Simulation summary

compound & space group & system & method & result \\
\hline
double perovskite Sr2CaWO6 & P2_1/c, No. 14 & - & r2SCAN & density 5.93 g/cm³; energy above competing phases -38 meV/atom; cohesive energy 6.13 eV/atom \\
tetragonal CuCd2AlTe4 & I-42m, No. 121 & Te monovacancy & r²SCAN+rVV10, against HSE06's band edges & defect's donor level, below the conduction-band bottom 1.46 eV; defect's acceptor level, above the valence-band top 1.25 eV; defect's deepest level, from the nearer band edge 0.59 eV \\
triclinic Ga15NbSe40 & P1, No. 1 & - & r²SCAN+rVV10 & calculated band gap 0.83 eV \\
Zr5N6 & C2/m & - & r2SCAN & formation energy -1.84 eV/atom \\
Bi31OsO32Se16 & P4mm & - & r2SCAN & formation energy -0.98 eV/atom \\
orthorhombic BaNi2Zn & Pmma, No. 51 & - & r2SCAN & density 6.56 g/cm³; energy above competing phases 18 meV/atom; cohesive energy 3.33 eV/atom; states at Fermi level 0.61 per eV per atom \\
monoclinic Mg7Zn56SnO64 & Cm, No. 8 & - & r2SCAN & magnetic moment 0.00 μB/atom \\
Zr3O3N2 & Cmcm & (110) surface & r²SCAN+rVV10 & surface energy 1.26 J/m2 \\
tetragonal MgCd2ZnSe4 & I-4, No. 82 & - & HSE06 & volume 26.7 Å³/atom \\
monoclinic MgInF5 & C2/c, No. 15 & - & r²SCAN+rVV10 & volume 12.9 Å³/atom \\
cubic Pd7Au & Fm-3m, No. 225 & - & r2SCAN & shear modulus 54 GPa; Young's modulus 146 GPa \\
tetragonal Zn2OSe & I-42d, No. 122 & - & r2SCAN & magnetic moment 0.00 μB/atom \\
tetragonal MgAl2SnN4 & I-42m, No. 121 & - & r2SCAN & magnetic moment 0.00 μB/atom \\
orthorhombic Ge2N3H & Cmc2_1, No. 36 & - & r2SCAN & bulk modulus 73 GPa \\
monoclinic BaPbSi2O6 & P2_1, No. 4 & - & r²SCAN+rVV10 & formation energy -2.83 eV/atom \\
monoclinic CsAg2InS3 & P2_1/c, No. 14 & - & r²SCAN+rVV10 & formation energy -0.72 eV/atom \\